Computed values

Task: estimate the optB88-vdW result for K3Ca2F7 (space group I4/mmm).
Answer: volume 18.0 Å³ per atom

Q: What does PBEsol give for monoclinic Pb3MgS4 (space group C2/m, no. 12)?
A: The mean electron effective mass is 0.24 electron masses.

Task: estimate the r2SCAN result for fluorite-type Sn2Pt (space group Fm-3m, no. 225).
Answer: formation energy -0.44 eV per atom

Q: What does r2SCAN+D3(BJ) give for Ag2InGaO4 (space group R-3m) (1 + 1 superlattice)?
A: The volume is 13.2 Å³ per atom.

Task: estimate the PBEsol result for hexagonal AgCuNb (space group P6_3/mmc, no. 194).
Answer: volume 15.0 Å³ per atom

Q: What does LDA+U give for tetragonal VY2AsO8 (space group I-4m2, no. 119)?
A: The mean electron effective mass is 2.11 electron masses.

Task: estimate the HSE06 result for rhombohedral ordered Cd0.25Zn0.75Te (space group R3m, no. 160) (+3% uniaxial deformation along [11-20]).
Answer: calculated band gap 1.82 eV

Q: What does PBEsol on HSE06 bands+SOC give for hexagonal LiCsTe (space group P-6m2, no. 187)?
A: The electron mobility at 300 K (mean over directions) is 80.25 cm²/(V s), the electron mobility at 300 K (in the basal plane) is 75.88 cm²/(V s) and the electron mobility at 300 K (along c) is 88.98 cm²/(V s).

Task: estimate the PET-OMat-S (machine-learned potential) result for Pt5Ag3 (space group Cmmm).
Answer: bulk modulus 171 GPa

Task: estimate the PBEsol result for MgTaCo2 (space group P4/mmm).
Answer: net magnetic moment 0.13 μB per atom

Task: estimate the vdW-DF-cx result for tetragonal Zn2NiCu (space group P4/mmm, no. 123).
Answer: density of states within about 0.2 eV of the Fermi level 0.430 states/eV per atom and mean Fermi velocity 6.528 10⁵ m/s

Task: estimate the PET-OMAD-S (machine-learned potential) result for cubic PdY3Ba (space group Pm-3m, no. 221).
Answer: lowest optical phonon at the zone centre (negative if imaginary) 43.89 cm⁻¹

Q: What does PBEsol give for trigonal Ag2Cu3Ni (space group P-3m1, no. 164)?
A: The lowest optical phonon at the zone centre (negative if imaginary) is 50.37 cm⁻¹.

Task: estimate the LDA result for cubic MoNb3 (space group Fm-3m, no. 225).
Answer: volume 16.5 Å³ per atom

Q: What does PBEsol give for pyrite-type RuS2 (space group Pa-3) (at 3 GPa)?
A: The calculated smallest direct gap is 0.765 eV.
As measured, RuS2 (Pa-3) at ambient pressure has a smallest direct gap of 1.85 eV.

Q: What does HISS give for InAl3N4 (space group Pmm2)?
A: The volume is 11.3 Å³ per atom.